{"compound": "MoAl2", "space_group": "Cmcm", "method": "DFT (r2SCAN)", "lattice constant a [Å]": 3.686, "lattice constant b [Å]": 13.29, "lattice constant c [Å]": 3.678}
{"compound": "silver sesquioxide", "space_group": "Fdd2, orthorhombic", "system": "Se substitutional on Ag (Se_Ag), 12.5% Se", "method": "DFT (r2SCAN)", "lattice constant a [Å]": 10.54, "lattice constant b [Å]": 12.98, "lattice constant c [Å]": 3.745, "mean distance from the doped site to its 4 nearest neighbours [Å]": 1.882, "change in volume per atom [%]": 2.012}
{"compound": "BaPdNiGa", "space_group": "R3m", "method": "DFT (r2SCAN)", "lattice constant a [Å]": 4.315, "lattice constant c [Å]": 16.64, "density [g/cm³]": 6.909, "mean distance to the nearest neighbour [Å]": 2.664, "shortest distance between two atoms [Å]": 2.505}
{"compound": "Ta₃NbC₂N₂", "space_group": "P3m1, trigonal", "method": "DFT (r2SCAN)", "lattice constant a [Å]": 3.260, "lattice constant c [Å]": 11.77}
{"compound": "Pd₂Ni₂Zn₃", "space_group": "R-3m, rhombohedral", "method": "DFT-PBEsol", "lattice constant a [Å]": 4.127, "lattice constant c [Å]": 18.01, "density [g/cm³]": 9.870, "mean distance to the nearest neighbour [Å]": 2.486, "shortest distance between two atoms [Å]": 2.420}
{"compound": "Rh4Fe", "space_group": "I4/mmm", "method": "DFT-PBEsol", "lattice constant a [Å]": 2.661, "lattice constant c [Å]": 18.46, "density [g/cm³]": 11.88, "mean distance to the nearest neighbour [Å]": 2.608, "mean distance from Fe to its 12 nearest neighbours [Å]": 2.603}
{"compound": "YVGe", "space_group": "P4/nmm", "system": "Zr substituting for Y, 1 in 8", "method": "DFT-PBEsol", "lattice constant a [Å]": 3.841, "lattice constant c [Å]": 7.532, "mean distance from the doped site to its 4 nearest neighbours [Å]": 2.787, "change in volume per atom [%]": -1.787}
{"compound": "InGa₂AlSb₄", "space_group": "C2, monoclinic", "method": "DFT (r2SCAN)", "lattice constant a [Å]": 8.829, "lattice constant b [Å]": 12.53, "lattice constant c [Å]": 4.415}